First-principles data

- zinc substituting for hafnium near the interface of amorphous HfO₂ on amorphous InGaZn₄O₇, 1.0 Å deep in the a-HfO₂ layer measured from interface 2, bonded to 7 O: r²SCAN (remark: one site in one model; a metastable level in HSE06; not converged with the cell's size; the same calculation in HSE06 missed its lab check) (-1/-2) charge transition level above the a-InGaZn₄O₇ VBM 0.65 eV
- near-interfacial Ga_i defect in an a-Al₂O₃/a-InGaZn₄O₇ stack, 4.7 Å into the amorphous Al2O3 from interface 1, bonded to 5 O at charge +3, bonded to 1 Al + 2 O at charge +1: r²SCAN (remark: one site in one model; a metastable level in HSE06; not converged with the cell's size; the same calculation in HSE06 missed its lab check) (+2/+1) charge transition level above the a-InGaZn₄O₇ VBM 1.30 eV